a mean-field microkinetic model on RPBE//rev-vdW-DF2 (worse than guessing on published processes) gives thermal ALD of Ru on Ru(0001) from Ru(EtCp)2, then O2, then CH3OH (doses: 10 Pa for 2 s then 100 Pa for 10 s then 100 Pa for 10 s, with 5 s purges) (remark: this model missed its lab check; the model has no sink for the precursor's carbon, so any that stays limits growth; etching; that may be false, as this functional puts deposition too far uphill; etching may be this functional's error) a net growth per cycle (GPC) of Ru at 400 °C of -1.1 atoms/nm². HSE06-D3(BJ)//r²SCAN+rVV10 predicts that the reaction La(py)* + pyridine(g) → La(py)2* (py = pyridine) at a top La atom (originally bonded to 9 F) on (0001)-oriented LaF3 surface (1.33 nm² supercell) (remark: not checked against measurements; a state may be metastable) has a ΔE_rxn for the ligand-uptake step of -0.04 eV.